Simulation summary

GaNi7Ca2P3 (I-4m2) was studied in DFT (r2SCAN), where its imaginary part of the interband dielectric function at 0.5 eV equals 36, its imaginary part of the interband dielectric function at 0.75 eV equals 39, its imaginary part of the interband dielectric function at 1 eV equals 38, its imaginary part of the interband dielectric function at 1.25 eV equals 27, its imaginary part of the interband dielectric function at 1.5 eV equals 21 and its imaginary part of the interband dielectric function at 2 eV equals 15.
AlKS4 (P-1) was studied in r2SCAN+rVV10, where its effective mass of holes at 9° to the a-axis equals 1.2 m_0, its effective mass of holes at 7° to the ac-plane normal equals 4.7 m_0 and its valence-band hole effective mass at an angle of 9° to the reciprocal axis c* equals 10 m_0.
Within DFT (r2SCAN), YSc3As4 (Cmmm) is found to have a Drude plasma frequency of 2.20 eV, an RMS Fermi velocity of 6.32 ×10⁵ m/s, a resistivity–mean free path product (ρλ) of 66.8 ×10⁻¹⁶ Ω m², a smallest intraband plasma frequency of 2.11 eV, a maximum plasma frequency of 2.36 eV and a resistivity–mean free path product along the best axis of 58.7 ×10⁻¹⁶ Ω m².
Within r2SCAN+rVV10, IrSrSb2 (Immm) is found to have a Fermi-level DOS including spin-orbit effects of 0.35 per eV per atom.